First-principles data

| Compound | Space group | Theory | Remark | Density of states within about 0.2 eV of the Fermi energy [states/eV per atom] | Near-EF spin polarization [%] | Largest on-site spin moment [μB] |
|---|---|---|---|---|---|---|
| intermetallic V2Mn3CoGa2 | R3m | r²SCAN | doubtful | 0.536 | -1.46 | 3.497 |